Calculated properties

formula  space group  functional  remark  highest zone-center phonon [cm⁻¹]
W  P6/mmm  GFN1-xTB (tight binding)  without LO-TO splitting  201